We ran transition-state theory on RPBE//r2SCAN+rVV10 on the reaction O-H* + O-Y(OH)2* → (O)2Y(OH)* + H2O (condensation; following O-H* + YCp3 → O-Y(C5H5)2* + CpH and then O-Y(C5H5)2* + H2O → O-Y(C5H5)(OH)* + CpH and then O-Y(C5H5)(OH)* + H2O → O-Y(OH)2* + CpH; the grafted Y is bonded to two O and one OH of the surface) on amorphous SiO₂ with a surface OH density of 4.1 nm⁻² (lateral cell size 1.45 nm²) (remark: not checked against measurements; a surface group had already gained or lost an atom, unlike in the equation; may be largely strain; one patch of a glass that a learned potential made; the products lie above the transition state; the starting fragment isn't quite the equation's; this method's largest rise lies between other states) and found that its log10 of the rate constant of crossing the barrier in s⁻¹ (from the start of the path, 100 °C) is 10.2, its log10 of the rate constant of crossing the barrier in s⁻¹ (from the start of the path, 200 °C) is 10.6, its log10 of the rate constant of crossing the barrier in s⁻¹ (from the start of the path, 300 °C) is 10.8 and its log10 of the rate constant of crossing the barrier in s⁻¹ (from the start of the path, 400 °C) is 10.9.